First-principles data

orthorhombic In4PtNiCa2 (Amm2, orthorhombic) / LDA / calculated electronic band gap 0.00 eV
InAl4PAs4 (R3m) / PBEsol / calculated electronic band gap 0.78 eV
chalcopyrite SnZnN2, at a pressure of 5 GPa / ωB97X / calculated electronic band gap 6.07 eV
triclinic SiGe3O8 (P1, triclinic) / HSE06 / calculated electronic band gap 5.96 eV
NaSnSb (R3m) / HSE06 / calculated electronic band gap 0.22 eV
tetragonal Pd3Ti5 (P4/mmm, tetragonal) / vdW-DF2 / calculated electronic band gap 0.00 eV
ZnV4GaC2 (P-6m2), on the lattice of MgV4GaC2 / HSE06 / calculated electronic band gap 0.00 eV
tetragonal MgAs2 (I4_122, tetragonal), shear strain of +1.8% between the [110] and [001] directions / HSE06 / calculated electronic band gap 1.50 eV